DFT results

Tl2SrPuS4 (P2/m) | r2SCAN+rVV10 | formation energy -1.46 eV per atom
BaZn2 (C2/c) | r²SCAN | formation energy -0.20 eV per atom